diamond cubic Si, pair made of a substitutional Se impurity and a substitutional Au impurity, charge -1, atom: Se with 3 Si at 2.42 Å and 1 Au at 2.73 Å, part of the defect | r2SCAN ΔSCF (remark: such values missed their lab check, which had only other elements; one k-point can split like atoms by about 0.3 eV; less sure, as charge may have moved towards the hole) | Se 3d core-level binding energy shift relative to substitutional Se on the Si site in charge state 0: 0.04 eV | Se 3d XPS shift due to final-state effects (referenced to selenium substituting for silicon in the 0 charge state): 0.21 eV
a-HfO2 on monolayer WSe2, Se atom (bonded to 1 O at 1.72 Å and 3 W at 2.49 to 2.54 Å; 1.7 Å from the defect's centre; 1.4 Å into the monolayer WSe2 from the interface) at an O dangling bond (backed by one Hf) (charge +1; 0.3 Å into the amorphous HfO2 from the interface) in a stack | PBEsol ΔSCF on HSE06+D3(BJ) geometries (remark: atoms' shifts narrowly missed their lab check; one small model of the interface; includes a wider rearrangement of the stack; atoms move off their sites) | Se 3d binding energy shift with respect to the same atom without the defect: 1.96 eV | ΔEB^initial(Se 3d) vs. the same atom without the defect: 2.07 eV | final-state component of the Se 3d CLS vs. the same atom in the defect-free cell: -0.11 eV
4H-SiC [P63mc], C-site Se, 4H polytype, charge 0, on the C site with 4 Si at 1.88 to 1.90 Å, atom: Se with 4 Si at 2.24 to 2.47 Å, part of the defect | PBEsol ΔSCF on r2SCAN geometries (remark: such values missed their lab check, which had only other elements) | Se 3d core-level binding energy shift relative to substitutional Se on the C site in charge state +2: -1.27 eV